Computed values

elementary step H$_{2}$* → 2H* on Mo(321) with an O precoverage of 10.8 × 10¹⁴ atoms/cm², surface cell area 1.11 nm² | r2SCAN+rVV10//rev-vdW-DF2 (remark: the same calculation in rev-vdW-DF2 missed its lab check on clean surfaces' barriers) | E$_{a}$ of the reverse step, with the products adsorbed apart as the reference: 1.28 eV | energy of the activated complex relative to the reactant in the gas phase: -0.40 eV | change in transition-state energy from the clean surface, with both energies relative to the gas: 0.16 eV